First-principles data

Formula; Symmetry; Case; lab value; Theory; Remark; Result
iridarsenite (IrAs2); P21/c; -; -; Boltzmann equation in r2SCAN; -; "coherence fraction κC/(κP + κC) at room temperature from r2SCAN BTE calculations 0.21 %; highest-to-lowest directional ratio of lattice thermal conductivity κl at room temperature obtained by solving the BTE with r2SCAN force constants 1.14; minimum principal component of κph(300 K) from the BTE at the r²SCAN level 27.47 W m-1 K-1; mean fractional phonon linewidth ⟨Γ/ω⟩ at room temperature from r²SCAN 0.2 %; directionally averaged lattice contribution to the thermal conductivity at room temperature (DFT, r2SCAN) 29.83 W m-1 K-1"
Li5NCl2; No. 166; -; -; optB86b-vdW; -; average volume per atom 14 Å3/atom
Zr2Be2In; P4/mbm; -; -; DFT-r2SCAN; -; total magnetic moment per atom 0.0 Bohr magnetons per atom
sulvanite Cu3NbTe4; P-43m; (111) surface; -; DFT-r2SCAN; may be polar; surface formation energy 0.6 J/m²
Na3Ag3W2O6F6; R-3; -; -; DFT-r2SCAN; -; incompressibility 58 GPa
MgAuF5; P-1; -; -; DFT-HSE06; -; "theoretical direct gap Eg^dir 4.52 eV; theoretical E_gap with SO coupling 4.46 eV"
(106)-oriented CuMnGaS3 surface; No. 122; -; -; DFT-r2SCAN; -; surface formation energy 0.6 J/m²
Ca2FeO3Cl; No. 129; element: Fe; -; r2SCAN+U+V (U and V by linear response); -; highest r2SCAN+U+V on-site magnetic moment 3.81 Bohr magnetons
(11-20)-oriented CdZrN2 surface; No. 156; -; -; DFT-r2SCAN; -; surface formation energy 1.4 J/m²
Y2GeAs; No. 166; -; -; r2SCAN+rVV10, from the optical spectrum; -; plasma frequency ωp of the free electrons 4.06 eV
ZrGeTe3; No. 62; -; -; HSE06+D3; -; theoretical band gap 0.4 eV
KOH; No. 14; -; -; DFT-HSE06; -; theoretical band gap 5.6 eV
Bi4SnTe7; No. 164; temperature: 600, bands: hse06, doping: 20; -; r2SCAN's bands fitted to HSE06's (with spin-orbit coupling); -; bandgap of the input band structure (HSE06 with spin-orbit coupling, negative if the bands overlap) 0.11 eV
Co(C6H6O2N4S)2(NO3)2; No. 2; -; -; DFT-r2SCAN; -; ΔEf -0.2 eV/atom
FeNi6; No. 148; -; -; DFT-r2SCAN; -; "largest atom-resolved magnetic moment 3.11 Bohr magnetons; magnetization 1.12 T; abs((N_↑ − N_↓)/(N_↑ + N_↓)) at EF 70 %; energetic preference for ferromagnetism over the lowest-lying alternative ordering 65 meV per magnetic atom"
TaRhSi; No. 62; -; -; DFT-r2SCAN; -; "plasma energy ħω_p (r2SCAN) 1.75 eV; electrical resistivity of a square nanowire 8 nm wide at room temperature (r2SCAN) 96.4 μΩ-cm; ρph(77 K) from Ziman's formula with r2SCAN 7.41 μΩ-cm; Drude relaxation time at room temperature (r2SCAN) 28.8 fs; temperature coefficient of the phonon-limited resistivity at room temperature 0.379 % per K; ρ_max/ρ_min over crystal directions in r2SCAN 1.48"
Cu2CdSnTeSe3; No. 8; -; -; Boltzmann equation in r2SCAN+rVV10; -; "coherence fraction κC/(κP + κC) at room temperature from r2SCAN BTE calculations 3.00 %; mean relative phonon linewidth at room temperature (dispersion-corrected r2SCAN) 3.7 %"
TiMoN2; No. 59; -; -; DFT-r2SCAN; -; average volume per atom 10 Å3/atom
berthierite (FeSb2S4); Pnma; -; -; DFT-HSE06; -; "theoretical direct gap Eg^dir 1.81 eV; theoretical E_gap with SO coupling 1.75 eV"
PdPt4Sb2; No. 123; -; -; r2SCAN+rVV10; -; "theoretical density 15.33 g cm⁻³; ΔE vs. competing phases 56 meV/atom; cohesion energy 5.21 eV/atom; electronic density of states at the Fermi level N(EF) 0.44 per eV per atom"
wurtz-stannite Li2CdSnS4; -; -; band gap = 3.26 eV (orthorhombic); DFT-HSE06; -; theoretical direct gap Eg^dir 3.06 eV
ordered Hf0.5Zr1.5C; No. 166; -; -; DFT-r2SCAN; -; average volume per atom 17 Å3/atom
(100)-oriented calcium ferrite-type NaTi2O4 surface; -; -; -; DFT-r2SCAN; -; work function φ 2.1 eV
cubic antiperovskite Li3OBr; -; temperature: 300, mass of: Br, mass: 35.5; -; Boltzmann equation in r2SCAN, with Br's mass set to 35.5; -; "average lattice thermal conductivity at room temperature (BTE, r2SCAN) with the atomic mass of one element changed 6.68 W m-1 K-1; phonon thermal conductivity κph in the highest-κ direction at room temperature, from the Boltzmann equation with r2SCAN and a modified mass for one element 6.68 W m-1 K-1; lowest directional κL at room temperature (r2SCAN, phonon BTE, mass of one element altered) 6.68 W m-1 K-1; r2SCAN-BTE phonon thermal conductivity anisotropy factor (highest/lowest direction) at room temperature after changing the atomic mass of one element 1.00; orientationally averaged lattice thermal conductivity κl at room temperature with monoisotopic elements and mass substitution on one species (Peierls–Boltzmann equation, r2SCAN) 6.82 W m-1 K-1; r²SCAN BTE mode-averaged phonon linewidth normalized by frequency at room temperature with mass substitution on one element 2.96 %"